## rhombohedral LiPuSe2 (No. 166)
r2SCAN results
in-plane electron effective mass m*ab: 8.1 m0

## NiFe3V2(PO4)6 (P1)
r2SCAN+U results
electron effective mass: 14.00 m0

## orthorhombic Ca2RuPtSn4 (No. 38)
r2SCAN results
single-crystal elastic constant C11: 109 GPa
single-crystal elastic constant C12: 83.0 GPa
single-crystal elastic constant C13: 45.3 GPa
single-crystal elastic constant C22: 142 GPa
single-crystal elastic constant C23: 44.3 GPa
single-crystal elastic constant C33: 116 GPa

## orthorhombic ZnNiVO4 (No. 20)
r2SCAN+U results
V/N: 10 Å³/atom

## cubic La2Pd2O7 (No. 227)
r2SCAN results
me* (DOS): 1.8 m0
Nc at 300 K: 6e+19 cm^-3
energy separation to the next conduction band: 0.00 eV
hole mass: 2.1 m0
hole density-of-states effective mass: 6.6 m0
Nv at 300 K: 4.3e+20 cm^-3

## orthorhombic CuPtPSe2 (No. 36)
r2SCAN results
real part of the relative permittivity at 633 nm: 14
imaginary part of the dielectric function at 633 nm: 18

## monoclinic Sc5HfN6 (No. 12)
r2SCAN results
density of states at the Fermi level with spin-orbit coupling: 0.13 per eV per atom
cohesive energy with SOC: 6.76 eV atom⁻¹

## Tl2Cr2GeTe6 (C2/m)
r2SCAN+rVV10 results
PDOS(EF) of tellurium 5p orbitals per eV per atom of Te: 0.35

## tetragonal BaFeNiAs2 (No. 119)
HSE06 results
computed bandgap energy: 0.0 eV

## tetragonal Sr3GeO5 (No. 140)
r2SCAN results
Ge 4s electron count per atom (filled states): 0.5
VBM-referenced center of mass of the occupied Ge 4s partial DOS: -7.48 eV
Ge 4p electron count per atom (filled states): 1.0
VBM-referenced center of mass of the occupied Ge 4p partial DOS: -4.76 eV
O 2p electron count per atom (filled states): 5.2
VBM-referenced center of mass of the occupied O 2p partial DOS: -2.63 eV

## rhombohedral YSc2Zn9 (No. 166)
r2SCAN results
real part of the relative permittivity at 633 nm: -2.8
imaginary part of the dielectric function at 633 nm: 13

## tetragonal ScMnPt6 (No. 123)
r2SCAN results
V/N: 15 Å³/atom

## hexagonal Mg3Bi (No. 194)
r2SCAN results
average Bader charge of Mg: 0.86 e
average Bader charge of Bi: -2.57 e

## monoclinic AuZnSb2 (No. 8)
r2SCAN results
Zn-site Vzz: -7.71 ×10²¹ V/m²
ηQ(Zn): 0.17
magnitude of e²qQ/h at the Zn site: 22.7 MHz
highest nuclear quadrupole resonance frequency of zinc: 6.79 MHz

## hexagonal SrCuAs (No. 194)
r2SCAN results
in-plane electron effective mass m*ab: 0.51 m0
effective electron mass in the c direction: 2.8 m0

## CuAuSe3S (P21/m)
r2SCAN results
average QTAIM atomic volume of Cu: 14.3 Å³
average QTAIM atomic volume of Au: 22.2 Å³
average QTAIM atomic volume of Se: 24.2 Å³
average QTAIM atomic volume of S: 22.4 Å³

## tetragonal NiInTeO6 (No. 102)
HSE06 results
maximum absolute site-projected moment within Ni spheres: 1.02 Bohr magnetons

## hexagonal Y5ScIn3 (No. 189)
r2SCAN results
average QTAIM atomic volume of Y: 20.0 Å³
average QTAIM atomic volume of Sc: 19.4 Å³
average QTAIM atomic volume of In: 43.0 Å³

## monoclinic Sc6As3Se2S (No. 12)
r2SCAN results
colour parameter L*: 60
colour parameter a*: -1
b* value: -6
colour coordinate C* (CIELAB): 6

## Rb2RhNp2S6 (C2/m)
HSE06 results
computed direct gap Eg^dir: 1.11 eV

## orthorhombic TlSrRhF6 (No. 74)
HSE06 results
computed direct gap Eg^dir: 3.22 eV
computed fundamental gap including spin–orbit effects: 3.07 eV
computed direct band gap with SOC: 3.23 eV

## C13H10N2O4 (Pc)
r2SCAN+rVV10 results
formation energy from the elements: -0.2 eV atom⁻¹

## rhombohedral Ti2Ir3Ga2 (No. 166)
r2SCAN results
formation energy from the elements: -0.8 eV atom⁻¹

## cubic EuCu3Fe4O12 (No. 204)
r2SCAN+U shifted to the HSE06 gap results
α at 589 nm (direct transitions only): 12 per μm
ideal solar cell efficiency for a 0.5 μm thick absorber with direct absorption only: 22.6 %

## tetragonal Nb8PdGe2Sb4 (No. 121)
r2SCAN results
Nb 4d electron count per atom (filled states): 4.4
occupied Nb 4d band centre relative to EF: -2.56 eV
Pd 4d electron count per atom (filled states): 9.4
occupied Pd 4d band centre relative to EF: -3.65 eV
Ge 4s electron count per atom (filled states): 1.2
occupied Ge 4s band centre relative to EF: -10.23 eV

## monoclinic sodium tetrafluoroantimonate (No. 14)
r2SCAN+rVV10 results
hole density-of-states effective mass: 3.7 m0
Nv at 300 K: 1.8e+20 cm^-3
VB1–VB2 splitting: 0.00 eV

## triclinic HfTe4Cl6 (No. 2)
r2SCAN+rVV10 results
me* (DOS): 2.3 m0
Nc at 300 K: 8.5e+19 cm^-3
energy separation to the next conduction band: 1.08 eV
hole mass: 2.5 m0
hole density-of-states effective mass: 4.7 m0
Nv at 300 K: 2.5e+20 cm^-3

## trigonal Mg6Pt2Ag (No. 164)
r2SCAN results
reflectance at 450 nm: 63 %
reflectance at 550 nm: 64 %
reflectance at 633 nm: 64 %
reflectance at 650 nm: 66 %

## tetragonal SrYCu2O5 (No. 123)
HSE06 results
computed direct gap Eg^dir: 1.62 eV

## Ba4HfTi3O12 (I4mm)
HSE06 results
computed bandgap energy: 3.6 eV

## rhombohedral Cs6SI4 (No. 167)
r2SCAN+rVV10 results
V/N: 52 Å³/atom

## monoclinic K3La2PmTe6 (No. 12)
r2SCAN+rVV10 results
b-axis hole mass mh,b: 0.54 m0
effective hole mass parallel to a: 0.54 m0
hole effective mass mh* normal to the (001) plane: 2.3 m0